rev-vdW-DF2 gives the dissociation of adsorbed CH3CH(C)NCHCNC(CH2)CH2 into adsorbed CH3CH(C)NCHCNC(CH)CH2 and H on Ni(111) (remark: not checked against measurements) a reaction energy at infinite separation of the adsorbed species of 0.52 eV.
rev-vdW-DF2//r2SCAN+rVV10 gives the reaction Mo(NMe2)4 → Mo(NMe2)3* + NMe2* (Mo(NMe2)4 = tetrakis(dimethylamido)molybdenum) at a full inhibitor layer of bis(dimethylamino)dimethylsilane (bound by SiMe2(NMe2)2 → SiC4H12N* + C2H6N*; 1.3 per nm²) on bare W(110) (1.48 nm² cell) (remark: not checked against measurements; the inhibitors move aside, over an unknown barrier) an ETS relative to the separated reactants of 1.94 eV, an activation barrier relative to the adsorbed state of 2.51 eV and a shift of the transition-state energy by the inhibitor, inhibited less uninhibited surface, each at its best site of 6.18 eV.